DFT results

When YPt2Ge (P6_3/mmc) is calculated with DFT (r2SCAN), the DOS near E_F (about ±0.4 eV) is 0.388 states/eV per atom.
We ran SCAN on Li2LaYCu4P4 (P-3m1) (m/n superlattice, m = 1, n = 1) and found that its DOS near E_F (about ±0.4 eV) is 0.076 states/eV per atom.
We ran MS-B86bl on Cu2Sn (Pnma) and found that its DOS near E_F (about ±0.4 eV) is 0.300 states/eV per atom.
When CVMo (P-3m1) (2 + 2 superlattice) is calculated with v2-sregTM, the DOS near E_F (about ±0.4 eV) is 0.517 states/eV per atom.
We ran hybrid DFT (HSE06) on LuScMn2Ru2Si2Ge2 (P2) (m/n superlattice, m = 2, n = 2) and found that its DOS near E_F (about ±0.4 eV) is 0.297 states/eV per atom, its spin polarization near E_F is 2.16 % and its maximum spin magnetic moment on a single atom is 3.715 μB.
We ran hybrid DFT (HSE06) on MgAgHf2Zr2Pd2 (P4mm) (m/n superlattice, m = 1, n = 1) and found that its DOS near E_F (about ±0.4 eV) is 0.424 states/eV per atom.
We ran r2SCAN+SOC on NiPt2Zn (P4/mmm) (remark: doubtful: the cells may be in different spin or electronic states, so their differences needn't come from the stated change) and found that its DOS near E_F (about ±0.4 eV) is 0.886 states/eV per atom.
When PdAu (P-3m1) (m/n superlattice, m = 3, n = 3) is calculated with hybrid DFT (HSE06), the DOS near E_F (about ±0.4 eV) is 0.499 states/eV per atom.